First-principles data

When a Ga atom (bonded to 4 O; 3.26 Å from the defect) at interstitial H (charge +1; as a hydroxyl; nearest metals Zn at 2.4 Å, In at 2.5 Å, Zn at 2.6 Å, Ga at 3.3 Å and Ga at 3.7 Å) in low-density a-InGaZnO4 (ρ = 4.75 g/cm³) is calculated with r²SCAN (remark: such values missed their lab check; a learned potential made the glass), the C_Q (e²qQ/h) of ⁷¹Ga is 21.7 MHz and the ηQ is 0.53.